| formula | symmetry | functional | remark | mean bond length between the Sb site and its 8 nearest neighbours [Å] |
|---|---|---|---|---|
| F1 O4 Sb2 Tl1 | C2/m | PBEsol | - | 2.489 |
| SbPO4 | Cmcm | HSE06 | doubtful: the result may have an error that comes from the set-up or the analysis | 2.485 |